First-principles data

r2SCAN+D3(BJ) gives TaNbSSe₃ [P3m1, no. 156] a N(E) within ~0.2 eV of EF of 0.842 states/eV per atom. PET-OMat-S (machine-learned potential) predicts that Ba₂CaSnTe₄ (barium calcium tin telluride) [P2/m, no. 10] has a Hill shear modulus of 18.52 GPa, a Hill-averaged Young's modulus of 46.68 GPa, a Poisson's ratio (Hill) of 0.260, a polycrystalline longitudinal sound velocity of 3.356 km s⁻¹, a shear sound speed (polycrystalline) of 1.910 km s⁻¹ and a Debye temperature derived from elastic moduli of 187.1 K. r2SCAN+D3(BJ) predicts that CaMgVI₆ (calcium magnesium vanadium iodide) [P312, no. 149] (biaxially strained by -1% in the (0001) plane) has a softest optical mode frequency at q = 0 (negative if unstable) of 47.94 cm⁻¹. LAK gives Cs2KRbPt2C4 [Cm] (remark: doubtful: it includes the strain energy of another functional's geometry) a heat of formation of -0.3 eV/atom. QSGW predicts that zinc-blende ZnS [F4̄3m, no. 216] (biaxially strained by +0.8% in the (110) plane) has a computed smallest direct gap of 4.062 eV. Measurements on unstrained ZnS (β, F-43m) find a band gap of 3.54 eV (300 K). HSE06 predicts that ZrHf3N4 [I4/mmm] has a N(E) within ~0.2 eV of EF of 0.259 states/eV per atom. r²SCAN gives Zr3Ti6CN2 [C2/m] (remark: without LO-TO splitting) an ω_max(Γ) of 653 cm⁻¹. r²SCAN gives GaB3As4 [R3m] (at 10 GPa) a softest optical mode frequency at q = 0 (negative if unstable) of 66.28 cm⁻¹. SevenNet-0 (machine-learned potential) gives Ba3PbSn2O9 [P-3m1] (remark: without LO-TO splitting) an ω_max(Γ) of 670 cm⁻¹. r²SCAN predicts that Y2PtAl [Amm2] has a volume of 23 Å³ per atom. r²SCAN predicts that KHClI [Pm, no. 6] (4 GPa) has a softest optical mode frequency at q = 0 (negative if unstable) of 52.92 cm⁻¹, a direction-averaged optical dielectric constant of 3.264 and an orientationally averaged refractive index in the long-wavelength limit of 1.807. mBEEF predicts that BaSrZnCd₃Al₂Si₂ [P1, no. 1] (remark: doubtful: it includes the strain energy of another functional's geometry) has a heat of formation of -0.3 eV/atom. MS0 gives K3Mg2F7 [I4/mmm] an electron effective mass of 0.61 m0. optB86b-vdW predicts that L12 CoPd₃ has a net spin moment of 0.8 μB per atom. Experiment gives CoPd3 (phase not stated) a saturation moment per atom of 0.85 μB (extrapolated to 0 K and infinite field, magnetic induction). r2SCAN+D3(BJ) gives InGeS3 [C2/m] (-1% biaxial strain in the (001) plane) a volume of 22 Å³ per atom. r2SCAN+D3(BJ) gives CdBiSbF₈ [Cm, no. 8] (remark: doubtful) a mh* (harmonic average over directions) of 2.247 m0. r²SCAN predicts that Be₃Zn₃S₅Se [P3m1, no. 156] has a static relative permittivity of 8. r²SCAN gives the Nb-Ru-Mo compound NbRu₄Mo [P6̄m2, no. 187] a mass density of 11.21 g/cc, a mean nearest-neighbour distance of 2.557 angstrom, a cell parameter a of 4.334 angstrom, a cell length c of 5.399 angstrom and a Ru-site bond length averaged over the 8 nearest neighbours of 2.741 angstrom. HSE06 predicts that HgZn4SeTe4 [Cm] (-0.75% biaxial strain in the (001) plane) has a cell parameter a of 22.42 angstrom, a unit-cell edge length b of 4.304 angstrom, a cell length c of 6.172 angstrom, a mass density of 6.089 g/cc, a mean nearest-neighbour distance of 2.601 angstrom and a shortest Te nearest-neighbour distance of 2.630 angstrom. PBEsol+DMFT predicts that the Co-Pt-Ni compound Co₂PtNi [I4/mmm, no. 139] (biaxially strained by -2% in the (100) plane) has a computed band gap of 0.0 eV. r²SCAN gives MgZnSeS [P1, no. 1] ((001)-plane biaxial strain: +2.4%, cell clamped out of plane) a strain energy of 10.47 meV per atom and an average in-plane stress (σxx + σyy)/2 (tensile > 0) of 3.001 GPa. PBEsol predicts that Ta2WCN2 [Amm2] has a N(E) within ~0.2 eV of EF of 0.091 states/eV per atom, a Hill shear modulus of 265.9 GPa, a Hill-averaged Young's modulus of 645.6 GPa, an unscreened plasma energy averaged over polarisation directions of 1.792 eV, a direction-averaged ρλ of 73.14 10⁻¹⁶ Ω m² and a Poisson's ratio (Hill) of 0.214. r²SCAN gives the La-Pd-Al compound LaPd₅Al₂ [I4/mmm, no. 139] (remark: without LO-TO splitting) an ω_max(Γ) of 324 cm⁻¹. LDA gives Zn4SSe2Te [Amm2] a bulk modulus K of 69 GPa. HSE06 predicts that In₄AlPAs₄ [R3m, no. 160] (-3% uniaxial deformation along [112̄0]) has a softest optical mode frequency at q = 0 (negative if unstable) of 35.06 cm⁻¹. PET-OMat-S (machine-learned potential) predicts that the W-Au-Zn compound W₂Au₃Zn [P4/mmm, no. 123] has a bulk modulus K of 170 GPa. PBEsol+DMFT predicts that Y2MnRe3Al4C2 [Fmmm] (on the lattice of Y2MnFe3Al4C2) has a maximum long-time d-shell magnetic moment in the paramagnetic phase of 0.902 Bohr magnetons, a max. d-shell μ_inst of 2.016 Bohr magnetons and a m*/m_band of 1.545. HSE12s predicts that BePb2SSe2 [P-3m1] has a computed band gap of 0.0 eV. HSE06 predicts that Cu3Al3SiSe8 [P-4] (remark: without LO-TO splitting) has an ω_max(Γ) of 442 cm⁻¹. r²SCAN gives the Sr-Au-Zn compound SrAu₂Zn [R3̄m, no. 166] (cell parameters taken from SrRh₂Zn) a N(E) within ~0.2 eV of EF of 0.368 states/eV per atom, a mean Fermi velocity ⟨vF⟩ of 8.250 10⁵ m/s, an unscreened plasma energy averaged over polarisation directions of 6.082 eV, an unscreened plasma energy in the basal plane of 7.037 eV, a Drude plasma energy ħω_p along the c axis of 3.457 eV and a direction-averaged ρλ of 13.29 10⁻¹⁶ Ω m². SevenNet-0 (machine-learned potential) predicts that Li₂BiSbTe₄ [P2/m, no. 10] has a Hill shear modulus of 16.30 GPa, a Hill-averaged Young's modulus of 41.89 GPa, a Poisson's ratio (Hill) of 0.285, a polycrystalline longitudinal sound velocity of 2.992 km s⁻¹, a shear sound speed (polycrystalline) of 1.641 km s⁻¹ and a Debye temperature derived from elastic moduli of 176.7 K. SevenNet-0 (machine-learned potential) gives YSc2In3Se6 [C2/m] a volume of 27 Å³ per atom.